DFT results

When cubic Ir(100)/tetragonal SnO(001) is calculated with r2SCAN+rVV10 (remark: this method failed a lab check: work of separation), the separation work is 2.87 J m⁻².